First-principles data

Calculations on a Mn-on-Ga substitution (Mn_Ga) in indium gallium zinc oxide (InGaZnO₄) [No. 10] (Ga and Zn ordered in rows, charge -1, spin 5/2, about Cs symmetry, nucleus: Zn with 4 O at 1.93 to 2.01 Å, 3.33 Å from the atom with the most spin, mean of 2 alike) with r2SCAN on HSE06 geometries (remark: the sign means little, as η is near 1) yield a quadrupole coupling eQVzz/h of ⁶⁷Zn of -8.51 MHz.
With r2SCAN on HSE06 geometries, we obtain for Zn on Ti's site in anatase TiO2 [I41/amd] (charge -1, spin 1/2, about C2v symmetry, nucleus: Zn with 6 O at 2.01 to 2.21 Å, part of the defect, 2.21 Å from the atom with the most spin) (remark: this charge is never the stable one) a quadrupole coupling eQVzz/h of ⁶⁷Zn of 11.2 MHz and a net spin on the atom (in its Voronoi cell) of 0.002 electrons.
With DD-PBE0 on HSE06 geometries, we obtain for a Mo-on-Zn substitution (Mo_Zn) in wurtzite zinc monoxide [No. 186] (charge +3, spin 1/2, about Cs symmetry, nucleus: Zn with 4 O at 1.95 to 2.09 Å, 3.46 Å from the atom with the most spin, mean of 2 alike) a quadrupole coupling eQVzz/h of ⁶⁷Zn of 18.7 MHz and a net spin on the atom (in its Voronoi cell) of 0.005 electrons.
Calculations on the N-Zn pair (N_O–Zn_Al) in α-aluminum(III) oxide (charge 0, spin 1, about C1 symmetry, nucleus: Zn with 5 O at 1.91 to 2.22 Å and 1 N at 2.28 Å, part of the defect, 2.28 Å from the atom with the most spin) with HSE06 yield a quadrupole coupling eQVzz/h of ⁶⁷Zn of 22.8 MHz, a field-gradient asymmetry η of 0.05, a net spin on the atom (in its Voronoi cell) of 0.038 electrons, a net s spin on the atom (in its PAW sphere) of -0.005 electrons, a net p spin on the atom (in its PAW sphere) of -0.003 electrons and a net d spin on the atom (in its PAW sphere) of 0.042 electrons.
With HSE06, we obtain for the Sb-Zn pair (Sb_Sn–Zn_Sn) in cassiterite (tin(IV) oxide) (charge 0, spin 1/2, about Cs symmetry, nucleus: Zn with 6 O at 2.05 to 2.27 Å, part of the defect, 2.27 Å from the atom with the most spin) a quadrupole coupling eQVzz/h of ⁶⁷Zn of 16.3 MHz, a field-gradient asymmetry η of 0.23, a net spin on the atom (in its Voronoi cell) of -0.003 electrons, a net s spin on the atom (in its PAW sphere) of -0.001 electrons, a net p spin on the atom (in its PAW sphere) of -0.002 electrons and a net d spin on the atom (in its PAW sphere) of 0.001 electrons.
With HSE06, we obtain for Ga on As's site next to Zn on Ga's site in zinc-blende GaAs [F-43m] (charge 0, spin 1/2, about Cs symmetry, nucleus: Zn with 3 As at 2.39 to 2.40 Å, part of the defect, 3.13 Å from the atom with the most spin) (remark: probably depends on the cell's size) a quadrupole coupling eQVzz/h of ⁶⁷Zn of 53.5 MHz, a field-gradient asymmetry η of 0.02, a net spin on the atom (in its Voronoi cell) of 0.002 electrons, a net s spin on the atom (in its PAW sphere) of -0.001 electrons, a net p spin on the atom (in its PAW sphere) of 0.001 electrons and a net d spin on the atom (in its PAW sphere) of 0.001 electrons.